At the r2SCAN meta-GGA level, orthorhombic HfW2O6 in Pbcn shows a magnetic moment of 0.00 μB per atom. According to r2SCAN meta-GGA, orthorhombic NaSr2SbO4 in Pmn2_1 has a magnetic moment of 0.00 μB per atom. At the r²SCAN+U+rVV10 level, orthorhombic Cu2Sc2O5 in Pna2_1 shows a magnetic moment of 0.00 μB per atom. At the r2SCAN meta-GGA level, rhombohedral ScZr2C2O2 in R-3m shows a magnetic moment of 0.00 μB per atom. According to r²SCAN+rVV10, rhombohedral RbBiS2 in R-3m has a magnetic moment of 0.00 μB per atom. According to r2SCAN meta-GGA, orthorhombic CdZnSeS in P222_1 has a magnetic moment of 0.00 μB per atom. According to r2SCAN meta-GGA, CaSn3F12 in C2/m has a magnetic moment of 0.00 μB per atom. According to r2SCAN meta-GGA, Ru4Pt3 in I4/mmm has a magnetic moment of 0.00 μB per atom. At the r2SCAN meta-GGA level, tetragonal TaMoN in P4/nmm shows a magnetic moment of 0.00 μB per atom. At the r2SCAN meta-GGA level, Mg2Ti2N in P-3m1 shows a magnetic moment of 0.00 μB per atom. According to r2SCAN meta-GGA, CsK2Cu3P2 in R-3m has a magnetic moment of 0.00 μB per atom. At the r2SCAN meta-GGA level, cubic MnIr2Be in Fm-3m shows a magnetic moment of 0.00 μB per atom. According to HSE06 hybrid DFT, Sr2BiTaO6 in P21/c has a magnetic moment of 0.00 μB per atom. According to HSE06 hybrid DFT, orthorhombic Cs3Pb4CuF12 in Immm has a magnetic moment of 0.00 μB per atom. At the r²SCAN+rVV10 level, π-SnSe in P213 shows a magnetic moment of 0.00 μB per atom. At the r²SCAN+rVV10 level, monoclinic Nb3WS8 in Pm (remark: the magnetic order is undecided) shows a magnetic moment of 0.04 μB per atom. According to revTPSS, orthorhombic Ca2HgGa in Pmc2_1 has a magnetic moment of 0.00 μB per atom. At the r2SCAN meta-GGA level, orthorhombic calcium gadolinium aluminate in Cmcm shows a magnetic moment of 0.00 μB per atom. At the r2SCAN meta-GGA level, Ba2CrS4 in I4/mmm shows a magnetic moment of 0.00 μB per atom. At the r2SCAN meta-GGA level, Li10Zn21Ga6TeO38 in P3 shows a magnetic moment of 0.00 μB per atom. At the r²SCAN+rVV10 level, VO(AsO4)·3H2O in P-4 shows a magnetic moment of 0.00 μB per atom. At the r2SCAN meta-GGA level, triclinic AgPdF6 in P-1 shows a magnetic moment of 0.12 μB per atom. According to r2SCAN meta-GGA, Rb2PbW3O12 in R32 has a magnetic moment of 0.00 μB per atom. According to r²SCAN+rVV10, InGa2S4 in P1 has a magnetic moment of 0.00 μB per atom.